DFT results

Au4Mn (space group I4/m, No. 87) by r2SCAN → computed VBM–CBM gap 0.00 eV